Computed values

Calculations on the (010) HgSn$_6$ surface (Cmcm) with r2SCAN+rVV10 yield a surface energy of 0.72 J/m2.
Calculations on the (001) Mg$_2$RhSi$_2$ surface (C2/m) with r2SCAN meta-GGA yield a surface energy of 1.24 J/m2.
Calculations on the (20$\bar{1}$) Y$_3$HfInAlSi$_4$ surface (Pm) with r2SCAN meta-GGA yield a surface energy of 1.03 J/m2.
With r2SCAN+rVV10, we obtain for the (010) V$_2$WO$_8$ surface (Cm) a surface energy of 0.94 J/m2.
Calculations on the (101) CsBaSb surface (P4/nmm) with r2SCAN meta-GGA yield a surface energy of 0.26 J/m2.
With r2SCAN meta-GGA, we obtain for the (001) Ca$_2$MgPd$_2$ surface (Immm) a surface energy of 0.79 J/m2.
With r2SCAN meta-GGA, we obtain for the (111) alpha-Rh$_2$As surface a surface energy of 1.56 J/m2.
Calculations on a (110) slab of barium hafnium niobium oxide (Ba2HfNbO6) (#225) with r2SCAN+rVV10 yield a surface energy of 1.72 J/m2.
Calculations on the (221) Cs$_2$Te$_3$ surface (Cmc2$_1$) with r2SCAN meta-GGA yield a surface energy of 0.16 J/m2.
With r2SCAN meta-GGA, we obtain for the (0001) AlGe$_2$Si$_2$As surface (P3m1) (remark: may be polar) a surface energy of 1.44 J/m2.
Calculations on the (110) SrTi$_2$SnO$_6$ surface (I4mm) with r2SCAN meta-GGA yield a surface energy of 0.94 J/m2.
With r2SCAN meta-GGA, we obtain for the (110) BaZnClF$_3$ surface (Cmc2$_1$) a surface energy of 0.31 J/m2.
Calculations on the (211) surface of Ba2MgTaO6 (Fm-3m) with r2SCAN+rVV10 yield a surface energy of 1.21 J/m2.
Calculations on the (110) V$_6$IrSi surface (F4$_1$32) with r2SCAN meta-GGA yield a surface energy of 3.20 J/m2.
With r2SCAN meta-GGA, we obtain for the (10$\bar{1}$1) YSiAsO$_6$ surface (P312) a surface energy of 1.24 J/m2.
Calculations on the (112) Zr$_2$Co$_2$SnTe surface (I$\bar{4}$2d) (spin-paired calculation) with r2SCAN+rVV10 (remark: may be polar) yield a surface energy of 1.98 J/m2.